Calculated properties

When the etch step (*N)2(*NH)SiH + HF(g) + H2O(g) → (*N)2(*NH)SiF + H2(g) + H2O(g) (HF replacing H, with H2O as the proton's relay) on β-Si3N4(0001) with 6.0 Si-H and 6.0 NH per nm² (1.50 nm² cell) is calculated with ωB97M-V//r2SCAN+rVV10 (remark: r2SCAN+rVV10 missed its lab check on barriers), the intrinsic activation energy (relative to the adsorbed reactant) is 1.80 eV, the saddle-point energy relative to the separated reactants is 0.87 eV and the energy barrier of the back reaction from the adsorbed products is 2.81 eV.
We ran ωB97M-V//r2SCAN+rVV10 on the reaction O-HfCl2(OH)* + H2O → O-HfCl(OH)2* + HCl (co-reactant's ligand exchange; following O-H* + HfCl4 → O-HfCl3* + HCl and then O-HfCl3* + H2O → O-HfCl2(OH)* + HCl; the grafted Hf is bonded to one O and one OH of the surface) on α-cristobalite SiO2(101) with 4.9 single silanols per nm² (1.63 nm² cell) (remark: r2SCAN+rVV10 missed its lab check on barriers) and found that its activation barrier from the adsorbed state is 1.00 eV, its ΔE_TS with reactants at infinite separation as reference is 0.19 eV, its reverse barrier height with respect to the products in their adsorbed state is 0.16 eV and its overall kinetic barrier for reaction and desorption (largest cumulative climb between any state and a later one) is 1.10 eV.
When the etch step (*Si)GeH(OH)2 → *SiH + Ge(OH)2(g) (Ge(OH)2 leaving) on Si(111), with one H on each top Si atom (1.15 nm² cell) is calculated with ωB97M-V//r2SCAN+rVV10 (remark: r2SCAN+rVV10 missed its lab check on barriers), the activation energy is 1.87 eV and the energy barrier of the back reaction from the adsorbed products is 1.50 eV.
When the reaction C2H4(g) → C2H4* (addition to dangling bonds; one C atom bonds to each site) at two neighbouring top atoms (bare C and bare C) on otherwise hydrogen-covered 4H-SiC(000-1) (0.98 nm² cell) is calculated with RPBE//r2SCAN+rVV10 (remark: r2SCAN+rVV10 missed its lab check on barriers; a spin crossing wasn't calculated; a structure isn't fully relaxed; its electronic state is in doubt), the activation barrier from the adsorbed state is 0.16 eV and the overall reaction barrier, maximum energy rise from any state to a subsequent state is 0.33 eV.
When the reaction Ge2H6(g) + Cl* → GeH3* + GeH3Cl(g) (exchange with a surface group; the two bonds swap partners) at a surface Ge atom next to Si on (2×1) phase of Cl-covered Si(001) (2.36 nm² cell) is calculated with HSE06-D3(BJ)//r2SCAN+rVV10 (remark: not checked against measurements; a lower path may exist), the activation barrier from the adsorbed state is 2.10 eV, the ΔE_TS with reactants at infinite separation as reference is 1.79 eV and the reverse barrier height with respect to the products in their adsorbed state is 2.14 eV.
When the reaction O-H* + GaEt3 → O-GaEt2* + C2H6 (first ligand exchange) on hydroxylated monoclinic HfO2(-111) surface with terminal and bridging OH densities of 2.3 and 2.3 nm⁻², respectively (1.31 nm² cell) is calculated with rev-vdW-DF2//r2SCAN+rVV10 (remark: r2SCAN+rVV10 missed its lab check on barriers; a higher saddle may lie on the way; other bonds change too), the activation barrier from the adsorbed state is 0.69 eV, the ΔE_TS with reactants at infinite separation as reference is -0.55 eV and the reverse barrier height with respect to the products in their adsorbed state is 0.95 eV.
When the reaction SiHCl3(g) → SiHCl2* + Cl* (dissociative adsorption; the two halves go to the two atoms of one dimer) at whichever two nearby dimer atoms give the lowest path (bare Ge and bare Ge) on clean strained Ge(001)-(2×1), ε_∥ = −3.0% (2.41 nm² cell) is calculated with RPBE//r2SCAN+rVV10 (remark: r2SCAN+rVV10 missed its lab check on barriers), the activation barrier from the adsorbed state is 0.58 eV, the ΔE_TS with reactants at infinite separation as reference is 0.76 eV, the E_a,rev is 1.34 eV and the overall reaction barrier, maximum energy rise from any state to a subsequent state is 0.76 eV.
We ran r2SCAN+rVV10 on the reaction N-H* + Hf(OiPr)4 → N-Hf(OiPr)3* + iPrOH (Hf(OiPr)4 = tetraisopropoxohafnium) on AlN(0001) surface terminated by NH2 on three quarters of the top Al and by NH3 on the remaining quarter (1.00 nm² cell) (remark: this method missed its lab check on barriers; a lower path may exist; crowded by its periodic images; the polar slab has an unscreened field) and found that its E_a from the adsorbed state is 0.93 eV and its ΔE‡ relative to the separated reactants is -0.48 eV.
When the reaction [C4H12NSi]H* + Hf(NMe2)4 → [C4H12NSi]Hf(NMe2)3* + HNMe2 (Hf(NMe2)4 = tetrakis(dimethylamido)hafnium) at a full inhibitor layer of bis(dimethylamino)dimethylsilane (bound by SiMe2(NMe2)2 + 2 H* → SiC4H13N* + C2H7N; 2.0 per nm²) on amorphous WO3 with 4.1 × 10¹⁴ OH/cm² (model of W native oxide) (1.46 nm² cell) is calculated with HSE06-D3(BJ)//r2SCAN+rVV10 (remark: not checked against measurements; a structure isn't fully relaxed; from a constrained structure, not a true saddle; one patch of a glass that a learned potential made; the reference layer relaxed to a lower form), the E_a from the adsorbed state is 1.52 eV.
When the reaction TiCl2* → TiCl* + Cl* (further dissociation; following TiCl4 → TiCl3* + Cl* and then TiCl3* → TiCl2* + Cl*; the grafted Ti is bonded to four Ru of the surface) on clean (0001) surface of Ru (1.01 nm² cell) is calculated with RPBE//r2SCAN+rVV10 (remark: not checked against measurements), the activation energy is 0.77 eV and the E_a,rev is -0.01 eV.
We ran rev-vdW-DF2//r2SCAN+rVV10 on the reaction Mo(NMe2)4 → C8H23MoN4* + H* (by C-H scission, on the surface's metal atoms; Mo(NMe2)4 = tetrakis(dimethylamido)molybdenum) at a full inhibitor layer of aniline (bound by aniline → C6H6N* + ½ H2; 4.5 per nm²) on bare TiN(100) (1.78 nm² cell) (remark: not checked against measurements; from a constrained structure, not a true saddle; its electronic state is in doubt; the inhibitors move aside, over an unknown barrier) and found that its E_a from the adsorbed state is 4.50 eV.
We ran RPBE//r2SCAN+rVV10 on the ligand transfer F* + SiCl2(CH3)2 → Cl* + SiFCl(CH3)2, which hands Cl to the added Al atom (originally bonded to 5 F) on α-AlF3(01-12) with one extra AlF3 formula unit (1.92 nm² cell) (remark: r2SCAN+rVV10 missed its lab check on barriers; the barrier may be largely the molecule's release from another site) and found that its intrinsic activation energy (relative to the adsorbed reactant) is 1.05 eV, its saddle-point energy relative to the separated reactants is 1.29 eV, its energy barrier of the back reaction from the adsorbed products is 1.68 eV and its overall barrier height with desorption, max(E_j − E_i) for state j after state i is 1.29 eV.
When the ligand transfer F* + SiHCl(CH3)2 → Cl* + SiHF(CH3)2, which hands Cl to a top Hf atom (originally bonded to 6 F) on amorphous HfF4 (a-HfF4) (1.39 nm² cell) is calculated with ωB97M-V//r2SCAN+rVV10 (remark: r2SCAN+rVV10 missed its lab check on barriers; one site of one small amorphous model), the intrinsic activation energy (relative to the adsorbed reactant) is 0.64 eV, the saddle-point energy relative to the separated reactants is -0.24 eV, the energy barrier of the back reaction from the adsorbed products is 0.86 eV and the overall barrier height with desorption, max(E_j − E_i) for state j after state i is 0.90 eV.
We ran r2SCAN+rVV10 on the reaction MoO2Cl2 → MoO2Cl* + Cl* (dissociative adsorption) on bare Co(0001) (0.84 nm² cell) (remark: this method missed its lab check on barriers; no saddle was found; the barrier from the intact adsorbed state is unknown) and found that its activation energy relative to the initial point of the path is 0.00 eV.
When the reaction NH3(g) + CH3* → NH2* + CH4(g) (exchange with a surface group; the molecule's H atom bonds to the surface group's C atom, and the rest of the molecule stays on the surface) at a surface B atom next to Ga on GaN(0001) with co-adsorbed H on surrounding sites (H on three top atoms in four, a neighbouring Ga bears H, 1.05 nm² cell) is calculated with rev-vdW-DF2//r2SCAN+rVV10 (remark: not checked against measurements), the activation barrier from the adsorbed state is 1.85 eV, the ΔE_TS with reactants at infinite separation as reference is 0.14 eV and the reverse barrier height with respect to the products in their adsorbed state is 1.19 eV.
We ran rev-vdW-DF2//r2SCAN+rVV10 on the etch step *WOCl3 + *Cl → WOCl4(g) (the W is an adatom, and takes Cl from the terrace) on W(110) with 3.5 Cl per nm² on its terrace (1.13 nm² cell) (remark: not checked against measurements; the products lie above the transition state; the saddle covers only part of the step; the saddle may be that of another motion) and found that its forward activation energy, relative to the initial state (IS) is 0.79 eV and its overall barrier height with desorption, max(E_j − E_i) for state j after state i is 5.54 eV.
When the reaction B-N + HF → B-F + H-N of one molecule with one B-N bond in amorphous SiBCN (hydrogen content 8 at.%, cell composition Si28B24N54C8H10) (at the bond with the lowest transition state found) is calculated with r2SCAN on r2SCAN+rVV10 geometries (remark: barely checked against measurements; the glass is a bond-switching model; this glass's gap and easiest reactions may be those of defects; probably about 0.2 eV too low, to judge by coupled cluster on molecules; the molecule may have easier ways to react; the attacked bond doesn't fully break), the ΔE‡ relative to the molecule's lowest minimum beside the bond is 0.13 eV.
We ran ωB97M-V//r2SCAN+rVV10 on the reaction O-H* + O-Hf(NEtMe)3* → (O)2Hf(NEtMe)2* + HNEtMe (later ligand exchange; following O-H* + Hf(NEtMe)4 → O-Hf(NEtMe)3* + HNEtMe; the grafted Hf is bonded to two O of the surface) on hydroxylated m-ZrO2(-111) with 4.5 bridging OH groups per nm² (1.33 nm² cell) (remark: r2SCAN+rVV10 missed its lab check on barriers) and found that its activation energy is 1.35 eV and its reverse barrier height with respect to the products in their adsorbed state is 0.34 eV.
When the ligand transfer F* + Si(CH3)4 → CH3* + SiF(CH3)3, which hands CH3 to a top Sr atom (originally bonded to 7 F) on (111)-oriented SrF2 surface (1.29 nm² cell) is calculated with RPBE//r2SCAN+rVV10 (remark: r2SCAN+rVV10 missed its lab check on barriers), the intrinsic activation energy (relative to the adsorbed reactant) is 2.96 eV, the saddle-point energy relative to the separated reactants is 3.14 eV, the energy barrier of the back reaction from the adsorbed products is 1.44 eV and the overall barrier height with desorption, max(E_j − E_i) for state j after state i is 3.14 eV.
We ran PBE0-D3(BJ) on r2SCAN+rVV10 geometries on the reaction Si-O + H2O → Si-OH + H-O of one molecule with one Si-O bond in MgSiO3 in non-crystalline form (at one 1.62 Å bond picked as typical, with the attacked Si bonded to 4 O, and the leaving O to 1 Si and 2 Mg at angles of 98° and 130° to the bond) (remark: barely checked against measurements; a learned potential made the glass; other bonds change too; probably about 0.2 eV too low, to judge by coupled cluster on molecules; the search is unsure in glasses with a metal; includes the molecule's move from another atom, where it may react more easily; the attacked bond doesn't fully break) and found that its ΔE‡ relative to the molecule's lowest minimum beside the bond is 2.75 eV.
We ran RPBE//r2SCAN+rVV10 on the reaction TiCl4 → TiCl3* + Cl* (dissociative adsorption) on (2×1)-O/Mo(110) with 1/2 ML of O at 3-fold sites (1.12 nm² cell) (remark: r2SCAN+rVV10 missed its lab check on barriers; a higher saddle may lie on the way; the saddle covers only a later part of the step) and found that its activation energy relative to the initial point of the path is 0.02 eV, its ΔE_TS with reactants at infinite separation as reference is 0.04 eV and its E_a,rev is 0.18 eV.
We ran r2SCAN+rVV10 on the reaction H2 → H* + H* on bare C54-phase TiSi2(001) (1.57 nm² cell) (remark: this method missed its lab check on barriers; the slab has a lower form) and found that its E_a from the adsorbed state is 0.38 eV and its ΔE‡ relative to the separated reactants is -0.05 eV.
When the reaction Al(CH3)3(g) → Al(CH3)2* + CH3* (dissociative adsorption; Al(CH3)2 goes to the Ga rest atom and CH3 to the Ga adatom) at an adatom and the nearest rest atom (bare Ga and bare Ga) on clean GaN(0001)-2×2 with Ga adatoms (1.05 nm² cell) is calculated with rev-vdW-DF2//r2SCAN+rVV10 (remark: r2SCAN+rVV10 missed its lab check on barriers; a higher saddle may lie on the way; the saddle covers only a later part of the step), the activation energy relative to the initial point of the path is -0.02 eV, the ΔE_TS with reactants at infinite separation as reference is -1.46 eV, the E_a,rev is 0.27 eV and the overall reaction barrier, maximum energy rise from any state to a subsequent state is 0.00 eV.
We ran r2SCAN+rVV10 on the reaction RuO4 → RuO4* (between the inhibitors) at a full inhibitor layer of butylphosphonic acid (bound by BuPO3H2 → PC4H10O3* + ½ H2; 5.4 per nm²), less one molecule per cell, on bare copper(111) (1.48 nm² cell) (remark: not checked against measurements; the adsorbed precursor is ionized, so this holds only at about one per cell; the inhibitors move aside, over an unknown barrier; the reference layer relaxed to a lower form; the top may be a constrained point on the way into the layer) and found that its E_a from the adsorbed state is 0.48 eV.